Calculated properties

1. HfPdGe (P31m, trigonal): DFT (r2SCAN) length of lattice vector a 6.760 Å, cell parameter along the c axis 3.832 Å
2. enargite-type Cu3SbS4, point defect Li_Cu (site 1 of 2), 1 out of 12: DFT (r2SCAN) length of lattice vector a 7.583 Å, b lattice parameter 6.559 Å, cell parameter along the c axis 6.279 Å, ⟨dNN⟩ (dopant site, 4-fold coordination) 2.415 Å, relative variation of the volume per atom 0.870 %
3. neptunium hexaboride (NpB6) (P4/mmm, tetragonal): DFT-PBEsol length of lattice vector a 4.054 Å, cell parameter along the c axis 4.055 Å
4. BaCu2P4 (Fddd, orthorhombic): DFT (r2SCAN) length of lattice vector a 5.436 Å, b lattice parameter 10.21 Å, cell parameter along the c axis 18.95 Å